* Yb-Pt compound YbPt (Pm-3m, No. 221), (111)-plane biaxial strain: +2.4%, cell clamped out of plane: r2SCAN meta-GGA (remark: doubtful) mean nearest-neighbour (NN) spacing 2.979 angstrom, shortest Pt–X distance (X in the first shell) 2.979 angstrom, distance from Pt to its farthest first-shell neighbor 3.042 angstrom
* NbW<sub>2</sub>Ge<sub>2</sub>Si<sub>4</sub> (Fmm2, No. 42), -2.25% [010] uniaxial strain, lateral dimensions fixed: r2SCAN meta-GGA mean nearest-neighbour (NN) spacing 2.598 angstrom, shortest Si–X distance (X in the first shell) 2.571 angstrom, distance from Si to its farthest first-shell neighbor 2.694 angstrom
* TaCrW2C3 (R3m), on the lattice of TaNbW2C3: r2SCAN meta-GGA mean nearest-neighbour (NN) spacing 2.128 angstrom, ⟨d⟩ from the Cr site to its 3 NNs 1.961 angstrom
* Co-Ni-Ag-In compound Co<sub>3</sub>Ni<sub>2</sub>AgIn<sub>2</sub> (R3m, No. 160), constrained to the Pd<sub>3</sub>Ni<sub>2</sub>AgIn<sub>2</sub> lattice: r2SCAN meta-GGA mean nearest-neighbour (NN) spacing 2.589 angstrom, ⟨d⟩ from the Co site to its 8 NNs 2.686 angstrom
* iron antimonate (FeSbO<sub>4</sub>) (I4<sub>1</sub>md, No. 109), (001)-plane biaxial strain: +2.4%, cell clamped out of plane: HSE06 hybrid DFT mean nearest-neighbour (NN) spacing 1.981 angstrom, shortest Fe–X distance (X in the first shell) 1.992 angstrom, distance from Fe to its farthest first-shell neighbor 2.094 angstrom
* Ru-Al compound Ru<sub>7</sub>Al<sub>3</sub> (C2/m, No. 12), constrained to the Ru<sub>7</sub>Ga<sub>3</sub> lattice: r2SCAN meta-GGA mean nearest-neighbour (NN) spacing 2.559 angstrom, Al-site bond distance averaged over the first neighbor shell 2.754 angstrom
* zincblende magnesium selenide (F-43m, No. 216), applied [001]–[110] shear of +3.38%: HSE06 hybrid DFT mean nearest-neighbour (NN) spacing 2.568 angstrom, shortest Mg–X distance (X in the first shell) 2.568 angstrom, distance from Mg to its farthest first-shell neighbor 2.589 angstrom
* Na2VS2F (C2/m), +2.25% shear strain between [010] and [100]: DFT (PBEsol) mean nearest-neighbour (NN) spacing 2.361 angstrom, shortest V–X distance (X in the first shell) 2.388 angstrom, distance from V to its farthest first-shell neighbor 2.409 angstrom
* Ti-Cu compound Ti<sub>3</sub>Cu<sub>7</sub> (C2/m, No. 12), constrained to the Ti<sub>3</sub>Al<sub>7</sub> lattice: DFT (PBEsol) mean nearest-neighbour (NN) spacing 2.712 angstrom, ⟨d⟩ from the Cu site to its 12 NNs 2.805 angstrom
* V-Zn compound V<sub>8</sub>Zn (I4/mmm, No. 139), +1% [100] uniaxial strain, lateral dimensions fixed: r2SCAN meta-GGA mean nearest-neighbour (NN) spacing 2.565 angstrom, shortest Zn–X distance (X in the first shell) 2.643 angstrom, distance from Zn to its farthest first-shell neighbor 3.086 angstrom
* Ag<sub>3</sub>TeSe<sub>4</sub> (Cmmm, No. 65), +1% [001] uniaxial strain, lateral dimensions fixed: r2SCAN meta-GGA mean nearest-neighbour (NN) spacing 2.801 angstrom, shortest Te–X distance (X in the first shell) 2.804 angstrom, distance from Te to its farthest first-shell neighbor 2.818 angstrom
* tetragonal zirconia, applied [001]–[110] shear of +1.5%: HSE06 hybrid DFT mean nearest-neighbour (NN) spacing 2.071 angstrom, shortest Zr–X distance (X in the first shell) 2.071 angstrom, distance from Zr to its farthest first-shell neighbor 2.074 angstrom
* In<sub>5</sub>AuSb<sub>6</sub> (indium gold antimonide) (C222, No. 21), constrained to the In<sub>5</sub>GaSb<sub>6</sub> lattice: r2SCAN meta-GGA mean nearest-neighbour (NN) spacing 2.770 angstrom, ⟨d⟩ from the Au site to its 4 NNs 2.679 angstrom
* Cr-Al compound Cr<sub>4</sub>Al<sub>3</sub> (I4/mmm, No. 139), (001)-plane biaxial strain: +1.6%, cell clamped out of plane: r2SCAN meta-GGA (remark: doubtful) mean nearest-neighbour (NN) spacing 2.538 angstrom, shortest Al–X distance (X in the first shell) 2.635 angstrom, distance from Al to its farthest first-shell neighbor 3.397 angstrom
* WTe3 (Cmcm), +5.4% shear strain between [001] and [100]: r2SCAN+rVV10 mean nearest-neighbour (NN) spacing 2.778 angstrom, shortest W–X distance (X in the first shell) 2.760 angstrom, distance from W to its farthest first-shell neighbor 2.897 angstrom
* Pt-Ni compound Pt<sub>7</sub>Ni<sub>4</sub> (P-1, No. 2), (010)-plane biaxial strain: +2%, cell clamped out of plane: DFT (PBEsol) mean nearest-neighbour (NN) spacing 2.670 angstrom, shortest Pt–X distance (X in the first shell) 2.651 angstrom, distance from Pt to its farthest first-shell neighbor 2.783 angstrom